We ran rev-vdW-DF2 on CHCN adsorbed on Al/Cu-terminated η2-CuAl(001) (axes b < c < a) and found that its shortest adsorbate-to-substrate C–Al bond distance is 2.14 Å, its shortest adsorbate-to-substrate N–Al bond distance is 1.94 Å, its d_C–H of the adsorbed species is 1.09 Å, its intramolecular C–C bond length of the adsorbed species is 1.37 Å and its d_C–N of the adsorbed species is 1.20 Å.